Calculations on a (101) film of PtSi (about 8 Å thick, with Pd for the outermost Pt) with HSE06 hybrid DFT yield a workfunction of 4.57 eV.